{"formula": "MgPd2Cu(110) surface", "sg": "Fm-3m, No. 225", "case": "4.3 Å thin film", "xc": "PBEsol", "work function φ [eV]": 4.34}
{"formula": "Y5GeTe4", "sg": "I4/m, No. 87", "xc": "PET-OMAD-S (machine-learned potential)", "c44 [GPa]": 12.29, "Hill-averaged Poisson ratio": 0.314, "vL (polycrystal) [km/s]": 4.067, "transverse sound velocity vt of the polycrystalline aggregate [km/s]": 2.119, "Debye temperature from elastic constants [K]": 234.6}
{"formula": "ordered CsLi2As0.5Sb0.5", "sg": "Pmm2, No. 25", "case": "neutral oxygen interstitial, 32-atom supercell, referenced to the pure elements", "xc": "r²SCAN", "formation energy [eV]": -2.44}
{"formula": "Zr2RuGa3", "sg": "P63/mmc", "xc": "PBEsol", "lowest zone-center optical phonon frequency (negative if imaginary) [cm^-1]": 85.50}
{"formula": "BeCd3Te4", "sg": "I-42m, No. 121", "xc": "PBEsol+D3(BJ)", "calculated Eg [eV]": 1.07}
{"formula": "Nb4Co5Sb5", "sg": "I-4, No. 82", "case": "neutral antimony vacancy (4-fold site), cell size N_atoms = 28", "xc": "r2SCAN+rVV10", "net spin magnetic moment per cell [μB]": 1, "largest atomic spin magnetic moment [μB]": 0.257}
{"formula": "Ta2WMo2Si3", "sg": "C2/c", "xc": "r²SCAN", "lattice constant a [Å]": 11.00, "b-axis lattice constant [Å]": 9.678, "unit-cell edge length c [Å]": 5.025}
{"formula": "CaAl2Te4(100) surface", "sg": "I422, No. 97", "case": "16.0 Å thin film", "xc": "sX-LDA", "E_vac − E_CBM [eV]": 4.18}